With r2SCAN meta-GGA, we obtain for MoC (molybdenum monocarbide) (F$\bar{4}$3m, cubic) (type: rock salt) a relative energy of the rock-salt structure of -262 meV/atom.